Simulation summary

## gaseous Hf(CH2Ph)Cl3, name: (benzyl)trichlorohafnium
binary-encounter-Bethe (BEB) theory on G0W0 levels//ωB97X-D3(BJ) results
remark: not checked against measurements
total ionization cross section at an incident electron energy of 10 eV: 0.266 Å²
total ionization cross section at an incident electron energy of 12 eV: 1.20 Å²
total ionization cross section at an incident electron energy of 15 eV: 5.14 Å²
total ionization cross section at an incident electron energy of 20 eV: 12.4 Å²
total ionization cross section at an incident electron energy of 30 eV: 22.2 Å²
total ionization cross section at an incident electron energy of 50 eV: 29.7 Å²

## Ge–O bond cleavage of the Ge(GeH₃)(OH)₂–OGeH₃ cluster (native GeOx model) by H₃PO₄ in water, 3 further explicit waters, etchant at 1 mol/L, associative path
ωB97M-V/C-PCM//B3LYP-D4 results
remark: this method missed its lab check; the change with temperature is unreliable
log₁₀(k_TST/s⁻¹) per bond (80 °C, [etchant] = 1 M): 2.3
log₁₀(k_TST/s⁻¹) per bond (160 °C, [etchant] = 1 M): 2.1

## α-quartz SiO2 (P3221), Mg on Si's site next to P on Si's site, net spin 1 μB at charge 0 and 0 μB at charge -1
DFT-HSE06 results
total mass-weighted distortion ΔQ (0/-1): 2.75 amu^½ Å
peak atomic displacement for the 0/-1 charge-state pair: 0.22 Å

## clean wurtzite ZnO(10-10) slab, ordered monolayer of the phosphonic acid C12H24F3O3P (R-PO(OH)2 → RPO3H* + H*, R = 12,12,12-trifluorododecyl, H* on a surface anion), 2.39 molecules per nm², 2 per cell
optB88-vdW on rev-vdW-DF2 geometries results
remark: this kind of calculation missed its lab check; such changes were mostly too negative; protons moved, so the layer isn't quite the equation's product
work function shift ΔΦ on coating (vacuum-level step, excluding band bending): 0.90 eV